## zinc-blende BP, F replacing P (F_P), neutral, F relaxed off the site
DFT-HSE06 results
remark: from a small supercell, whose images affect the defect strongly
interatomic distance between F and the closest of the boron atoms neighboring it or its unrelaxed position: 1.44 angstrom
F–B bond-stretching force constant (closest B atom among the neighbours of F and of its original site): 15.6 eV/Å²
F–B distance for the 2nd to 4th nearest B atoms among the neighbors of F and of its initial site: 2.44 angstrom
F–B stretching force constant for the 2nd to 4th nearest B among the neighbors of F and of its initial site: 0.1 eV/Å²

## cubic BN (F-43m), F in an interstitial position (F_i), charge +1
DFT-HSE06 results
remark: from a small supercell, whose images affect the defect strongly
F–B distance (2nd to 3rd nearest B atoms): 2.01 angstrom
radial force constant k_r between F and each of the 2nd to 3rd closest neighbouring B atoms: 7.6 eV/Å²